Within r2SCAN+rVV10, Ca5Ga2As6 in No. 55 (temperature: 300, grain: 30) is found to have a lattice thermal conductivity along c at 300 K by the Boltzmann equation in r2SCAN of 4.11 W/(m K).

Hg2TeS in No. 156 was studied in r2SCAN+rVV10, where its formation energy equals -0.13 eV per atom.